formula & symmetry & theory & remark & aggregate compressional wave velocity V$_P$ [km/s] & transverse sound velocity v$_t$ of the polycrystalline aggregate [km/s] & Debye temperature from elastic constants [K] \\
\hline
Ni$_2$Pt$_3$Co & C2/m, monoclinic & DFT (PBEsol) & - & 4.925 & 2.565 & 364.2 \\
AgPd$_6$Fe$_2$ & C2/m, monoclinic & DFT (PBEsol) & - & 4.896 & 2.351 & 324.6 \\
HfNb2Pd15Si3 & Cmmm & DFT (PBEsol) & - & 5.221 & 2.499 & 338.5 \\
RuCaBa$_2$O$_6$ & Fm$\bar{3}$m, cubic & MACE-MPA-0 (machine-learned potential) & not the ground state & 5.636 & 3.072 & 413.5 \\